Computed values

## elementary step CH₃(ads) → CH₂(ads) + H(ads) on CoAl(110) terminated by both Al and Co, at CH₃ precoverage of 7.7 nm⁻², supercell area of 0.91 nm²
r2SCAN+rVV10//rev-vdW-DF2 results
remark: not checked against measurements; the energy of spin polarization is rev-vdW-DF2's; the program warned about an electronic state; the slab's lower magnetic state isn't used
reaction energy for separately adsorbed reactants and products: -0.03 eV

## reaction Cu(P(CH3)3)(acac)* → Cu(P(CH3)3)* + acac* on Al-terminated θ-CuAl2(001) precovered with 10.9 Al per nm², 1.83 nm² cell, acac: acetylacetonate
RPBE//rev-vdW-DF2 results
remark: this method puts whole depositions too far uphill; the surface itself rearranges; an adsorbed state may be short-lived; it may split as it lands; the layer rearranges into a higher form than its reference, and a lower one may exist
reaction energy for separately adsorbed reactants and products: -1.33 eV

## surface reaction of acac ligands with adsorbed N₂H₄ to adsorbed Hacac and NH₂NH on Rh(100), Hacac: acetylacetone (enol), acac: acetylacetonate
RPBE//rev-vdW-DF2 results
remark: not checked against measurements
reaction energy for separately adsorbed reactants and products: -0.22 eV

## reaction HfCp2(NH)Cl* → HfCp2NCl* + H* on Hf/N-terminated HfN(100)
r2SCAN+rVV10//rev-vdW-DF2 results
remark: this method puts whole depositions too far uphill
reaction energy for separately adsorbed reactants and products: 0.13 eV

## reaction (Cp)* → cyclo[CCHCHCHCH]* + H* on Si-terminated HfSi(210) (axes b < c < a)
r2SCAN+rVV10//rev-vdW-DF2 results
remark: not checked against measurements
reaction energy for separately adsorbed reactants and products: -0.01 eV

## AlF₃* → AlF₂* + F* on Al/Ru-terminated RuAl(110)
RPBE//rev-vdW-DF2 results
remark: this method puts whole depositions too far uphill
reaction energy for separately adsorbed reactants and products: 0.50 eV

## elementary step cyclo[C(O)CCH₂CHCCCH₂CH₂]* + O* -> cyclo[C(O)CCHCHCCCH₂CH₂]* + OH* on the Ir(100) surface
RPBE//rev-vdW-DF2 results
remark: not checked against measurements
reaction energy for separately adsorbed reactants and products: -0.14 eV

## the reaction CH3CH2CH3* → CH3CH2CH2* + H* on Al-terminated NiAl(100)
rev-vdW-DF2 results
remark: not checked against measurements
reaction energy for separately adsorbed reactants and products: -0.60 eV

## CHC* → C2* + H* step on Al-terminated D0₂₃-ZrAl₃(110)
r2SCAN+rVV10//rev-vdW-DF2 results
remark: not checked against measurements
reaction energy for separately adsorbed reactants and products: 0.37 eV

## bond scission in SiClCH₂CHCH₂* to give CH₂CHCH₂* and SiCl* on NiSi(010) with a mixed Ni–Si termination (axis convention b < a < c)
RPBE//rev-vdW-DF2 results
remark: not checked against measurements
reaction energy for separately adsorbed reactants and products: -0.11 eV

## surface reaction CHCHCHC* → C₂H₂* + CHC* on C54 TiSi₂(131) (Si/Ti termination, a < b < c setting)
optB88-vdW//rev-vdW-DF2 results
remark: not checked against measurements
reaction energy for separately adsorbed reactants and products: 0.53 eV

## the reaction HCl* → Cl* + H* on Si-terminated IrSi(011) (axes b < a < c) precovered with 10.2 P per nm², 1.57 nm² cell
r2SCAN+rVV10//rev-vdW-DF2 results
remark: not checked against measurements; the surface itself rearranges; the layer rearranges into a higher form than its reference, and a lower one may exist; an adsorbed state may be short-lived
reaction energy for separately adsorbed reactants and products: -0.23 eV

## Ge(100)(2×1)-Br, one Br atop each dimer atom, etch step F(g) → F (on its neighbour Ge), with none of the surface's bonds parted (the first reaction of F• near the Ge-Ge back bond of (*Ge)2GeBr2; once the site has reacted with 1 Br2), 1.28 nm² supercell
HSE06-D3(BJ)//r2SCAN+rVV10 results
remark: not checked against measurements; includes the strain of a crowded layer; its electronic state is in doubt; one ligand starts as a bridge to another atom
energy change from the separated reactants to the product: -2.28 eV

## amorphous Si4O5N2, reaction Si-N + H2 → Si-H + H-N of one molecule with one Si-N bond, at one 1.71 Å bond picked as typical, with the attacked Si bonded to 1 O and 3 N, and the leaving N to 3 Si at angles of 113° and 119° to the bond
r2SCAN+rVV10 results
remark: this method missed its lab check on reaction energies; a learned potential made the glass; the attacked bond doesn't fully break
net reaction energy E_rxn (reference: molecule in vacuum and empty glass matrix, negative values favorable): 1.91 eV

## elementary step Ta(N(CH₃)₂)4(NH₃)* → Ta(N(CH₃)₂)3(NH₃)* + N(CH₃)₂* on the N-terminated ε-TaN(101̄1) surface
optB88-vdW//rev-vdW-DF2 results
remark: this method puts whole depositions too far uphill
reaction energy for separately adsorbed reactants and products: -2.30 eV

## the reaction NiCp(NO)* → Ni(cyclo[CCHCHCHCH])(NO)* + H* on Ni-terminated δ-Ni2Si(100) (axes b < a < c) precovered with 15.3 Si per nm², 1.05 nm² cell
rev-vdW-DF2 results
remark: this method puts whole depositions too far uphill; the surface itself rearranges; an adsorbed state may be short-lived
reaction energy for separately adsorbed reactants and products: -0.31 eV